Calculated properties

Q: What does DFT-r2SCAN give for ZnSn₄ (space group I4/mmm)?
A: The intraband plasma frequency is 8.87 eV, the root-mean-square Fermi velocity is 13.4 ×10⁵ m/s, the interconnect figure of merit ρλ is 8.78 ×10⁻¹⁶ Ω m², the minimum plasma frequency is 8.70 eV, the maximum plasma frequency is 9.20 eV and the ρλ along the most favorable axis is 8.11 ×10⁻¹⁶ Ω m².

Task: estimate the r2SCAN+U result for Fe₃(PO₄)₄ (space group P2₁/c).
Answer: iron 3d density of states at the Fermi energy per eV per iron atom 0.12, phosphorus 3p density of states at the Fermi energy per eV per phosphorus atom 0.004 and oxygen 2p density of states at the Fermi energy per eV per oxygen atom 0.31

Q: What does DFT-r2SCAN give for Sc₄AsSe₂S (space group P2/m)?
A: The shear modulus μ is 55.8 GPa, the tensile modulus is 139 GPa, the Poisson coefficient is 0.25, the crystallographic density Dx is 4.67 g cm⁻³, the incompressibility K is 91.1 GPa and the A^U is 0.77.

Q: What does DFT-HSE06 give for Cs₂In₂(Te₄O₁₀)(TeO₃)₂ (space group P-1)?
A: The calculated Eg^dir is 4.42 eV, the bandgap calculated with spin–orbit coupling (SOC) is 4.34 eV and the calculated minimum direct band gap with spin-orbit coupling is 4.39 eV.